At the rVV10 level, monoclinic Sb<sub>4</sub>Se<sub>4</sub>TeS in P2/m, no. 10 (-1% biaxial strain in the (001) plane) shows an E(ε) − E(0) of 1.437 meV per atom and a mean in-plane stress (negative in compression) of -0.813 GPa.
According to DFT-r2SCAN, orthorhombic CuInSSe in I2<sub>1</sub>2<sub>1</sub>2<sub>1</sub>, no. 24 (-1.5% uniaxial strain along [001]) has an E(ε) − E(0) of 0.674 meV per atom and a σ<sub>uniaxial</sub> (tensile > 0) of -0.624 GPa.
According to DFT-r2SCAN, hexagonal Hf<sub>2</sub>GeN in P6<sub>3</sub>/mmc, no. 194 (+2.4% biaxial strain in the (0001) plane) (remark: doubtful) has an E(ε) − E(0) of 11.27 meV per atom.
According to DFT-PBEsol, trigonal Cs<sub>2</sub>AgRhCl<sub>6</sub> in P-3m1, no. 164 (-1% biaxial strain in the (10-10) plane) has an E(ε) − E(0) of 0.424 meV per atom and a mean in-plane stress (negative in compression) of -0.236 GPa.
At the MACE-MPA-0 (machine-learned potential) level, orthorhombic Mg<sub>2</sub>HgZnTe<sub>4</sub> in Pmm2, no. 25 (+1.6% biaxial strain in the (100) plane, other dimensions held) shows an E(ε) − E(0) of 4.576 meV per atom and a mean in-plane stress (negative in compression) of 1.304 GPa.
According to DFT (LDA), cubic LiLuNiSn in F-43m, no. 216 (+2% biaxial strain in the (001) plane) has an E(ε) − E(0) of 7.554 meV per atom and a mean in-plane stress (negative in compression) of 3.755 GPa.
According to DFT-r2SCAN, trigonal InAlN<sub>2</sub> in P3m1, no. 156 (-0.75% uniaxial strain along [0001]) has an E(ε) − E(0) of 0.805 meV per atom and a σ<sub>uniaxial</sub> (tensile > 0) of -2.013 GPa.
At the PET-OMat-S (machine-learned potential) level, trigonal GaAl<sub>2</sub>N<sub>3</sub> in P3m1, no. 156 (+2% biaxial strain in the (0001) plane) shows an E(ε) − E(0) of 11.85 meV per atom and a mean in-plane stress (negative in compression) of 8.338 GPa.